Computed values

| Formula | Space group | Case | Theory | Remark | Result |
|---|---|---|---|---|---|
| Co4Pt5In | P4/mmm | - | DFT (PBEsol) | - | average volume per atom 14 Å³/atom |
| TaF3Cl | Pm-3m | - | DFT (PBEsol) | without LO-TO splitting | top zone-centre optical mode 410 cm⁻¹ |
| WCr2PtC | P4/mmm | on the lattice of WCr2PtN | WC | - | magnetic moment per atom 0.0 μB/atom |
| PdNiSi | P4/nmm | - | SevenNet-l3i5 (machine-learned potential) | - | average volume per atom 13 Å³/atom |